DFT results

Formula; System; Method; Remark; Trap energy above the valence band of 1L MoS₂, +1/0 transition [eV]
interstitially incorporated O close to where an amorphous HfO₂ film meets a single layer of MoS₂; at a depth of 5.5 Å in amorphous HfO₂ from interface 1, bonded to 1 Hf + 1 O for q = +1 and to 3 Hf for q = -2; TASK; "one site in one model; one charge is only metastable; the glass itself may hold the carrier; the same calculation in HSE06 missed its lab check"; -0.19